Simulation summary

* Al7As3P2Sb2 (R3m), V_As⁰ (site 3 of 3), supercell of 56 atoms: DSH theoretical energy gap between occupied and unoccupied states 0.000 eV